Simulation summary

CaMg2As2 (P-3m1)
functional: HSE
heat of formation: -1.07 eV atom⁻¹

Cs3MnCl5 (I4/mcm)
functional: r2SCAN+U+rVV10
heat of formation: -2.10 eV atom⁻¹

Mg2Co2H (P4/mmm)
functional: r²SCAN
heat of formation: 0.08 eV atom⁻¹

Sc2Ti3Sb2S12 (C2/m)
functional: HSE06+D3
heat of formation: -1.30 eV atom⁻¹

MgAl10O16 (R3m)
functional: r²SCAN
heat of formation: -3.27 eV atom⁻¹

CuMgGe3N5 (P21)
functional: r²SCAN
heat of formation: -0.28 eV atom⁻¹

Ga3Ge2 (I4/mmm)
functional: r²SCAN
heat of formation: 0.23 eV atom⁻¹

NbO(PO4) (Pnma)
functional: r²SCAN
heat of formation: -2.68 eV atom⁻¹